DFT results

CCSD(T)//ωB97X-D3(BJ) gives the unimolecular gas-phase decomposition of PtO(OH) to PtO + OH (remark: not checked against measurements; some of this molecule's thresholds have a large triples correction; spin-contaminated) a bond strength (BDE, 0 K) of 3.47 eV. PBE0-D3(BJ)//ωB97X-D3(BJ) predicts that the gas-phase dissociation As(SiMe3)Cl2 → AsCl2 + SiMe3 (remark: not checked against measurements) has a bond strength (BDE, 0 K) of 2.69 eV. PBE0-D3(BJ)//ωB97X-D3(BJ) gives the gas-phase dissociation isoprene → CH3CCH2 + C2H3 (parent molecule: 2-methyl-1,3-butadiene) (remark: not checked against measurements) a bond strength (BDE, 0 K) of 4.69 eV. ωB97M-V//ωB97X-D3(BJ) predicts that the vapor-phase elimination of atomic O from SO₂Cl to give SOCl (remark: not checked against measurements) has a bond strength (BDE, 0 K) of 3.57 eV. CCSD(T)//ωB97X-D3(BJ) gives the gas-phase dissociation CuH2 → CuH + H (remark: not checked against measurements) a bond strength (BDE, 0 K) of 1.21 eV. B2GP-PLYP-D3(BJ)//ωB97X-D3(BJ) gives the gas-phase dissociation SnCl2(NCMe) → SnCl(NCMe) + Cl (NCMe: acetonitrile) (remark: not checked against measurements) a bond strength (BDE, 0 K) of 4.05 eV. r²SCAN-D4//ωB97X-D3(BJ) predicts that the gas-phase dissociation MoF5(SMe) → MoF4(SMe) + F (remark: not checked against measurements) has a bond strength (BDE, 0 K) of 3.51 eV. CCSD(T)//ωB97X-D3(BJ) predicts that the unimolecular gas-phase decomposition of Ru(OH)₄ to Ru(OH)₃ + OH (remark: not checked against measurements) has a bond strength (BDE, 0 K) of 2.93 eV. B2GP-PLYP-D3(BJ)//ωB97X-D3(BJ) gives the gas-phase dissociation RuCpMe(CO)2 → RuCp(CO)2 + CH3 (remark: not checked against measurements) a bond strength (BDE, 0 K) of 2.42 eV. ωB97M-V//ωB97X-D3(BJ) gives the gas-phase dissociation GeCl4(PMe3) → GeCl4 + PMe3 (remark: not checked against measurements) a bond strength (BDE, 0 K) of 0.35 eV. CCSD(T)//ωB97X-D3(BJ) gives the gas-phase dissociation nPrSH → CH3CH2CHSH + H (parent molecule: 1-propanethiol) (remark: not checked against measurements) a bond strength (BDE, 0 K) of 3.98 eV. PBE0-D3(BJ)//ωB97X-D3(BJ) gives the vapor-phase elimination of atomic Br from MoBr₂(CO)₃ to give MoBr(CO)₃ (remark: not checked against measurements; a ground state's spin is unsure) a bond strength (BDE, 0 K) of 2.58 eV. ωB97M-V//ωB97X-D3(BJ) predicts that the gas-phase dissociation Mo(NCMe)2 → Mo(NCMe) + MeCN (NCMe: acetonitrile) (remark: not checked against measurements) has a bond strength (BDE, 0 K) of 0.47 eV. B2GP-PLYP-D3(BJ)//ωB97X-D3(BJ) gives the gas-phase dissociation YH(NHMe)2 → YH(NHMe) + NHMe (remark: not checked against measurements) a bond strength (BDE, 0 K) of 3.92 eV. B2GP-PLYP-D3(BJ)//ωB97X-D3(BJ) predicts that the gas-phase dissociation nPrCHO → nPr + HCO (parent molecule: butanal) (remark: not checked against measurements) has a bond strength (BDE, 0 K) of 3.43 eV. ωB97M-V//ωB97X-D3(BJ) predicts that the gas-phase dissociation tBuF → tBu + F (parent molecule: tert-butyl fluoride) (remark: not checked against measurements) has a bond strength (BDE, 0 K) of 4.98 eV. B2GP-PLYP-D3(BJ)//ωB97X-D3(BJ) predicts that the gas-phase dissociation VO(OMe) → VO + OCH3 (remark: not checked against measurements) has a bond strength (BDE, 0 K) of 4.00 eV. r²SCAN-D4//ωB97X-D3(BJ) predicts that the gas-phase dissociation InMe3(thf) → InMe2(thf) + CH3 (thf: tetrahydrofuran) (remark: not checked against measurements) has a bond strength (BDE, 0 K) of 2.54 eV. B2GP-PLYP-D3(BJ)//ωB97X-D3(BJ) gives the gas-phase dissociation imidazole → C3H3N2 (SMILES C1=CN=C[N]1) + H (remark: not checked against measurements) a bond strength (BDE, 0 K) of 4.08 eV. CCSD(T)//ωB97X-D3(BJ) predicts that the vapor-phase elimination of atomic Cl from SiHCl₃ to give SiHCl₂ (remark: not checked against measurements) has a bond strength (BDE, 0 K) of 4.73 eV. ωB97M-V//ωB97X-D3(BJ) predicts that the vapor-phase elimination of atomic S from PtS₂ to give PtS (remark: not checked against measurements; spin-contaminated) has a bond strength (BDE, 0 K) of 3.25 eV. PBE0-D3(BJ)//ωB97X-D3(BJ) gives the gas-phase dissociation Si(vinyl)Cl → SiCl + C2H3 (remark: not checked against measurements) a bond strength (BDE, 0 K) of 3.50 eV. B2GP-PLYP-D3(BJ)//ωB97X-D3(BJ) gives the gas-phase dissociation Rh(iPr-amd)(CO) → Rh(iPr-amd) + CO (iPr-amd: N,N'-diisopropylacetamidinato) (remark: not checked against measurements; a ground state's spin is unsure) a bond strength (BDE, 0 K) of 2.70 eV. B2GP-PLYP-D3(BJ)//ωB97X-D3(BJ) gives the unimolecular gas-phase decomposition of GeCl₂(CO) to GeCl₂ + CO (remark: not checked against measurements) a bond strength (BDE, 0 K) of 0.14 eV. ωB97M-V//ωB97X-D3(BJ) gives the gas-phase dissociation BCl2(NCO) → BCl(NCO) + Cl (remark: not checked against measurements) a bond strength (BDE, 0 K) of 5.17 eV. r²SCAN-D4//ωB97X-D3(BJ) predicts that the gas-phase dissociation GaH3(NMe3) → GaH2(NMe3) + H (remark: not checked against measurements) has a bond strength (BDE, 0 K) of 3.45 eV. ωB97M-V//ωB97X-D3(BJ) gives the vapor-phase elimination of atomic F from CF₃OCF₃ to give CF₃OCF₂ (parent molecule: bis(trifluoromethyl) ether) (remark: not checked against measurements) a bond strength (BDE, 0 K) of 5.44 eV. r²SCAN-D4//ωB97X-D3(BJ) predicts that the unimolecular gas-phase decomposition of TiF(OH) to TiF + OH (remark: not checked against measurements) has a bond strength (BDE, 0 K) of 5.17 eV. B2GP-PLYP-D3(BJ)//ωB97X-D3(BJ) gives the gas-phase dissociation RuOCl3 → RuCl3 + O (remark: not checked against measurements) a bond strength (BDE, 0 K) of 4.58 eV. B2GP-PLYP-D3(BJ)//ωB97X-D3(BJ) predicts that the vapor-phase elimination of atomic I from ScI₂(OH) to give ScI(OH) (remark: not checked against measurements) has a bond strength (BDE, 0 K) of 3.86 eV. ωB97M-V//ωB97X-D3(BJ) gives the gas-phase dissociation SiCl3(NEtMe) → SiCl3 + NEtMe (remark: not checked against measurements) a bond strength (BDE, 0 K) of 4.20 eV. r²SCAN-D4//ωB97X-D3(BJ) gives the gas-phase dissociation LaOF → LaF + O (remark: not checked against measurements) a bond strength (BDE, 0 K) of 7.35 eV.